Calculated properties

crystal & symmetry & system & theory & mean distance to the closest neighbouring atom [angstrom] & thickness t measured between outermost atomic centres [angstrom] & unit-cell edge length a [angstrom] \\
\hline
HfS$_2$ & P6$_3$mc & 2D form, 1 layer & PBE+D3(BJ) & 2.547 & 2.918 & 3.616 \\